First-principles data

compound & symmetry & theory & result \\
\hline
C6Br6 & P21/c & BEEF-vdW & electron effective mass m* 0.66 m_0 \\
ZrNi2Ge & P63/mmc & DFT (r2SCAN) & V/N 14.2 Å3/atom \\